DFT results

| crystal | space group | system | functional | longest distance from Lu to its first shell of neighbours [Å] | strain normal to the (010) plane [%] |
|---|---|---|---|---|---|
| orthorhombic YLu3Zr2P6 | Amm2, No. 38 | biaxially strained by +0.75% in the (010) plane | DFT-r2SCAN | 2.797 | -0.180 |